Simulation summary

* scheelite gadolinium niobate: HSE06, on the structure from r2SCAN optical permittivity ε_opt 4.26
* GeO6SrTe (No. 149): hybrid DFT (HSE06) optical permittivity ε_opt 3.09, frequency of the lowest Γ-point optical mode 123 cm^-1, highest phonon frequency at Γ with the non-analytical term correction 760 cm^-1
* hafnium molybdate (No. 12): DFT (r2SCAN) optical permittivity ε_opt 4.11
* B3LaO10Sr4 (No. 8): DFT (r2SCAN) optical permittivity ε_opt 3.00, frequency of the lowest Γ-point optical mode 50 cm^-1, highest phonon frequency at Γ with the non-analytical term correction 1327 cm^-1
* AgO6TlV2 (No. 15): hybrid DFT (HSE06) optical permittivity ε_opt 3.87, frequency of the lowest Γ-point optical mode 24 cm^-1, highest phonon frequency at Γ with the non-analytical term correction 1016 cm^-1
* AgAsGa2Se2 (No. 119): DFT (r2SCAN) optical permittivity ε_opt 9.35